Crystal; Space group; System; Method; Remark; Result; measured
(010)-oriented HfPdSb surface; Pnma; 10.9-Å-thick slab; r2SCAN; -; density of electronic states g(E) within roughly 0.2 eV on either side of the Fermi level 0.522 states/eV per atom; -
TaNb2Ge6; C222; -; PBEsol; -; lowest q = 0 optical phonon frequency ν_opt (minus sign if imaginary) 90.86 cm-1; -
CaMo6S8; R-3; -; SG4; -; density of electronic states g(E) within roughly 0.4 eV on either side of the Fermi level 0.543 states/eV per atom; -
MgCd6Se6Te; R3m; neutral vacant Cd site (site 4 of 6), supercell size: 42 atoms; r2SCAN; -; "mean radial displacement of the defect's first coordination shell (positive outward) -0.152 Å; maximum atomic displacement in the host lattice 0.216 Å"; -
BiSb2Te4; R-3m; neutral Sb antisite on the Te site (3-fold site), supercell size: 28 atoms; MS1; doubtful; density of electronic states g(E) within roughly 0.4 eV on either side of the Fermi level 0.392 states/eV per atom; -
1T-titanium(IV) sulfide; -; Si replacing Ti, 1/9 substitution; r2SCAN+D3(BJ); -; substitution energy E_sub 3.09 eV; -
La7Ir3; P63mc; neutral Ir antisite on the La site (site 3 of 3), supercell size: 40 atoms; r2SCAN; -; density of electronic states g(E) within roughly 0.4 eV on either side of the Fermi level 0.952 states/eV per atom; -
KCdFBrCl; Pm; -; PBEsol; -; ΔH_f -1.77 eV per atom; -
Al5AsSb4; I-4; -; HSE06; -; "computed largest gap near E_F 1.850 eV; computed highest occupied to lowest unoccupied eigenvalue gap 1.850 eV"; -
TiZnIn2; P4/mmm; Mn replacing Ti, x_Mn = 12.5%; r2SCAN+rVV10; -; "density of electronic states g(E) within roughly 0.4 eV on either side of the Fermi level 0.370 states/eV per atom; spin polarization near E_F 6.41 %; highest spin magnetic moment among all atomic sites 3.928 Bohr magnetons"; -
Ba6Ni5O15; R32; Pt substituting for Ni (site 2 of 3), 1 in 5; PBEsol; -; computed highest occupied to lowest unoccupied eigenvalue gap 0.040 eV; -
WPtCu; P4/nmm; (100) surface, 5.5 Å film; LDA; doubtful: it includes the strain energy of another functional's geometry; specific surface energy 2.73 J/m^2; -
Zr5InPb3; P63/mcm; Mo replacing Zr (7-fold site), 1/20 substitution; LDA; doubtful: it includes the strain energy of another functional's geometry; substitution energy E_sub 1.97 eV; -
BaZn5; Cmcm; Ga replacing Zn (site 2 of 3), 1/20 substitution; MS-PBEl; -; density of electronic states g(E) within roughly 0.4 eV on either side of the Fermi level 0.346 states/eV per atom; -
Rh2Pt; P-3m1; (0001) surface, 19.9 Å film; SevenNet-l3i5 (machine-learned potential); -; specific surface energy 1.66 J/m^2; -
MnFe5Pd2; Cmmm; Co replacing Pd, 1/8 substitution; r2SCAN; -; "density of electronic states g(E) within roughly 0.4 eV on either side of the Fermi level 0.634 states/eV per atom; spin polarization near E_F -57.53 %; total spin moment per cell 77.53 Bohr magnetons; highest spin magnetic moment among all atomic sites 3.833 Bohr magnetons"; -
magnesium cyanamide; R-3m; Bi replacing Mg, 1/8 substitution; HSE06; doubtful: it includes the strain energy of another functional's geometry; substitution energy E_sub 6.84 eV; -
Hf3ZrMn2; P4/mmm; neutral Mn antisite on the Hf site (14-fold site), supercell size: 24 atoms, reference: pure elements; r2SCAN; doubtful; ΔE_f 0.41 eV; -
Ta4Rh5In; P4/mmm; -; PBEsol; -; lowest q = 0 optical phonon frequency ν_opt (minus sign if imaginary) 45.62 cm-1; -
Ba2Au4ZnGe3; P-4m2; neutral Zn antisite on the Au site (site 2 of 3), supercell size: 30 atoms, reference: pure elements; PET-OMAD-S (machine-learned potential); -; ΔE_f 0.17 eV; -
Sn2GeSi3N8; R3m; neutral vacant Si site, supercell size: 28 atoms; GAM; -; "total spin moment per cell 3.994 Bohr magnetons; highest spin magnetic moment among all atomic sites 0.540 Bohr magnetons"; -
YAgW2O8; C2/m; neutral Ag antisite on the W site (4-fold site), supercell size: 24 atoms; RS-DDH; doubtful: the run may have ended in a false, metastable or unconverged electronic or spin state; "computed largest gap near E_F 2.169 eV; computed highest occupied to lowest unoccupied eigenvalue gap 0.000 eV"; -
(110)-oriented TiMoC surface; I41md; 7.5-Å-thick slab; r2SCAN+SOC; -; work function φ 3.49 eV; -
Cd3HgS2Te2; P3m1; (11-20) surface, 8.7 Å film; AM05; -; CBM depth below vacuum 3.88 eV; -
(10-11)-oriented platinum surface; P63/mmc; 8.6-Å-thick slab; PBEsol; -; work function φ 5.67 eV; Pt (Fm-3m): work function 5.3 eV (electrode metal)
HfZr3WC5; R3m; neutral Hf antisite on the Zr site (site 2 of 3), supercell size: 30 atoms; LDA; doubtful: the cells may differ in a second way, such as a distortion that only some of them made, so their differences needn't come from the stated change; density of electronic states g(E) within roughly 0.4 eV on either side of the Fermi level 0.225 states/eV per atom; -
(11-20)-oriented KMnSbI6 surface; P312; 15.1-Å-thick slab; PBEsol; -; specific surface energy 0.13 J/m^2; -
wolframite-type MgMoO4; P2/c; (001) surface, 7.3 Å film; LDA; -; CBM depth below vacuum 4.96 eV; -
YCr2O6; P-31m; Ti substituting for Cr, 1 in 6; PBEsol; -; "density of electronic states g(E) within roughly 0.4 eV on either side of the Fermi level 0.421 states/eV per atom; spin polarization near E_F 99.80 %; total spin moment per cell 7 Bohr magnetons; highest spin magnetic moment among all atomic sites 1.363 Bohr magnetons"; -
Zr6N2O; Pnnm; neutral vacant N site, supercell size: 36 atoms; r2SCAN+D3(BJ)-ATM; -; density of electronic states g(E) within roughly 0.4 eV on either side of the Fermi level 0.636 states/eV per atom; -
GaAl3Sb4; Pmm2; -; r2SCAN; -; "lattice parameter a 4.361 Å; lattice parameter b 8.722 Å; unit cell dimension c 6.166 Å"; -
Zr2Co2Sn; Cmmm; -; r2SCAN; -; volume 17.4 Å^3/atom; -